formula	system	method	remark	greatest force pulling the H back [eV/Å]	rise of the H at the greatest force [Å]	angle of its flight from the normal (as the H comes clear) [degrees]	kinetic energy of its lateral motion (as the H comes clear) [eV]	kinetic energy of the slab (as the H comes clear) [eV]	largest displacement in the slab (as the H comes clear) [Å]
(111) face of silicon with one hydrogen atom bonded to each outermost atom	recoil ejection of H from the surface, PKA: outermost H, H-Si bonds to the surface: 1, recoil energy 4.932 eV at polar angle 50° from the outward normal, random unblocked azimuth, 1.15 nm² cell, 0 K, single MD trajectory	r2SCAN molecular dynamics	-	2.67	0.39	76	1.28	0.03	0.09
amorphous InGaZnO₄ bearing OH, in a rearranged configuration	recoil ejection of H from the surface, single recoil event of 6.049 eV, outermost H knocked outward at 0° to the surface normal, 1 H-O bond to the substrate, 1.16 nm² supercell at 0 K	r2SCAN molecular dynamics	a learned potential made the glass	5.28	0.62	65	0.64	0.07	0.22
F/H-terminated AlN(10-10) surface, with one F atop every topmost Al and one H atop every topmost N	recoil ejection of H from the surface, H atom 0.64 Å below the topmost atom, with 1 H-N bond to the surface, 5.507 eV recoil along the outward surface normal, 0.93 nm² cell, 0 K, single trajectory	r2SCAN molecular dynamics	-	5.01	0.44	21	0.03	0.17	0.06